Calculations on the GaSb/Al0.0625Ga0.9375Sb heterojunction, (001) orientation, at the in-plane lattice constant of InAs with HSE06 + SOC yield a CBM of Al0.0625Ga0.9375Sb relative to GaSb of 0.0134 eV, a VBM of GaSb relative to Al0.0625Ga0.9375Sb of 0.0281 eV, a calculated band gap of GaSb of 0.610 eV and a calculated band gap of Al0.0625Ga0.9375Sb of 0.652 eV.

Calculations on the AlAs0.9375P0.0625/GaAs heterojunction, (001) orientation, at the in-plane lattice constant of GaAs with HSE06 + SOC yield a CBM of GaAs relative to AlAs0.9375P0.0625 of -0.0673 eV, a VBM of AlAs0.9375P0.0625 relative to GaAs of -0.615 eV, a calculated band gap of AlAs0.9375P0.0625 of 1.99 eV and a calculated band gap of GaAs of 1.30 eV.

With a dielectric-dependent hybrid + SOC, we obtain for the β-Al0.25Ga1.75O3/β-AlIn0.5Ga0.5O3 heterojunction, (010) orientation, at the in-plane lattice constant of β-Al1.25In0.5Ga0.25O3 a CBM of β-AlIn0.5Ga0.5O3 relative to β-Al0.25Ga1.75O3 of -0.165 eV, a calculated band gap of β-Al0.25Ga1.75O3 of 5.20 eV and a calculated band gap of β-AlIn0.5Ga0.5O3 of 5.16 eV.

With HSE06 + SOC, we obtain for the Zn0.1875Cd0.8125Te/Cd0.8125Mg0.1875Te heterojunction, (001) orientation, at the in-plane lattice constant of Zn0.125Cd0.875Te a CBM of Cd0.8125Mg0.1875Te relative to Zn0.1875Cd0.8125Te of 0.118 eV, a VBM of Zn0.1875Cd0.8125Te relative to Cd0.8125Mg0.1875Te of 0.116 eV, a calculated band gap of Zn0.1875Cd0.8125Te of 1.33 eV and a calculated band gap of Cd0.8125Mg0.1875Te of 1.56 eV.